Computed values

compound; symmetry; method; volume [Å³ per atom]
InGaSb2; Cm; DFT (r2SCAN); 32.0